Calculated properties

amorphous-state ZrF4, reaction Zr(py)* + 4 F* → Zr vacancy + ZrF4(py)(g) (py = pyridine) at a top Zr atom (originally bonded to 6 F), 1.39 nm² cell | ωB97M-V//r2SCAN+rVV10 (remark: not checked against measurements; one site of one small amorphous model) | desorption energy (E_des) of the etch product: 3.45 eV
bare monoclinic ZrO2(-111), reaction Zr(SCH3)4* + 4 H* (on O) → Zr vacancy holding 4 H + Zr(SCH3)4(g) at a top Zr atom (originally bonded to 6 O), 1.33 nm² cell | RPBE//r2SCAN+rVV10 (remark: not checked against measurements; a state may be metastable) | desorption energy (E_des) of the etch product: 1.69 eV
amorphous-state HfOF2, reaction Hf(HCOO)2* + 2 F* → Hf vacancy + HfF2(HCOO)2(g) at a top Hf atom (originally bonded to 6 F), 1.39 nm² cell | RPBE//r2SCAN+rVV10 (remark: not checked against measurements; a state may be metastable; one site of one small amorphous model) | desorption energy (E_des) of the etch product: 0.86 eV
CuCl (110), reaction Cu(HCOO)* → Cu vacancy + Cu(HCOO)(g) at a top Cu atom (originally bonded to 3 Cl), 1.60 nm² cell | rev-vdW-DF2//r2SCAN+rVV10 (remark: not checked against measurements; the whole slab distorted, so it may not be the real surface) | desorption energy (E_des) of the etch product: 2.54 eV
LaCl3 (10-10), reaction La(Me2amd)* + 2 Cl* → La vacancy + LaCl2(Me2amd)(g) (Me2amd = N,N'-dimethylacetamidinate) at a top La atom (originally bonded to 8 Cl), 1.96 nm² cell | ωB97M-V//r2SCAN+rVV10 (remark: not checked against measurements) | desorption energy (E_des) of the etch product: 5.08 eV
5-fold site on the GaF3(01-12) surface, reaction Ga(Me2amd)3* → Ga vacancy + Ga(Me2amd)3(g) (Me2amd = N,N'-dimethylacetamidinate) at a top Ga atom (originally bonded to 5 F), 2.01 nm² cell | ωB97M-V//r2SCAN+rVV10 (remark: not checked against measurements; a state may be metastable) | desorption energy (E_des) of the etch product: 4.63 eV
chlorinated m-HfO2(-111), Cl areal density 9.2 × 10¹⁴ cm⁻², reaction Hf(acnac)2* + 2 Cl* → Hf vacancy + HfCl2(acnac)2(g) (acnac = 4-iminopent-2-en-2-olate) at a top Hf atom (originally bonded to 4 O and 3 Cl), 1.31 nm² cell | rev-vdW-DF2//r2SCAN+rVV10 (remark: not checked against measurements; includes the strain of a crowded layer; may include a rearrangement of the surface) | desorption energy (E_des) of the etch product: 1.82 eV
AgCl (100), reaction Ag(HCOO)* → Ag vacancy + Ag(HCOO)(g) at a top Ag atom (originally bonded to 4 Cl), 1.81 nm² cell | rev-vdW-DF2//r2SCAN+rVV10 (remark: not checked against measurements; the whole slab distorted, so it may not be the real surface) | desorption energy (E_des) of the etch product: 2.23 eV
ScF3(100) at its sixfold site, reaction Sc(PMe3)* + 3 F* → Sc vacancy + ScF3(PMe3)(g) at a top Sc atom (originally bonded to 6 F), 1.62 nm² cell | ωB97M-V//r2SCAN+rVV10 (remark: not checked against measurements; a state may be metastable; includes a rearrangement of the surface; the vacancy's form may be peculiar to r2SCAN+rVV10) | desorption energy (E_des) of the etch product: 4.49 eV
six-coordinate site of α-AlF3(01-12), reaction Al(OiPr)2* + F* → Al vacancy + AlF(OiPr)2(g) at a top Al atom (originally bonded to 6 F), 1.92 nm² cell | rev-vdW-DF2//r2SCAN+rVV10 (remark: not checked against measurements; a state may be metastable) | desorption energy (E_des) of the etch product: 5.32 eV
SnO2(110) (rutile, fluorinated, F coverage 9.3 nm⁻²), reaction Sn(CF3COO)4* → Sn vacancy + Sn(CF3COO)4(g) at a top Sn atom (originally bonded to 5 O and 1 F), 1.29 nm² cell | HSE06-D3(BJ)//r2SCAN+rVV10 (remark: not checked against measurements; a state may be metastable; sensitive to the slab's thickness) | desorption energy (E_des) of the etch product: 3.23 eV
SrF2 (111), reaction SrI* + F* → Sr vacancy + SrFI(g) at a top Sr atom (originally bonded to 7 F), 1.29 nm² cell | r2SCAN+rVV10 (remark: not checked against measurements) | desorption energy (E_des) of the etch product: 6.58 eV
surface-fluorinated α-Al2O3(0001), 10.2 F nm⁻², reaction Al(Me2amd)3* → Al vacancy + Al(Me2amd)3(g) (Me2amd = N,N'-dimethylacetamidinate) at a top Al atom (originally bonded to 3 F and 3 O), in a rebuilt form of the surface, 1.37 nm² cell | ωB97M-V//r2SCAN+rVV10 (remark: not checked against measurements; a state may be metastable; the surface has many rebuilt forms, and lower ones may exist) | desorption energy (E_des) of the etch product: 6.21 eV
SnF4 (001), reaction Sn(CH3COO)* + 3 F* → Sn vacancy + SnF3(CH3COO)(g) at a top Sn atom (originally bonded to 6 F), 1.65 nm² cell | r2SCAN+rVV10 (remark: not checked against measurements) | desorption energy (E_des) of the etch product: 4.46 eV
CuCl2 (001), reaction Cu(NMe2)* + Cl* → Cu vacancy + CuCl(NMe2)(g) at a top Cu atom (originally bonded to 4 Cl), 1.67 nm² cell | r2SCAN+rVV10 (remark: not checked against measurements; a lower magnetic state may exist) | desorption energy (E_des) of the etch product: 2.74 eV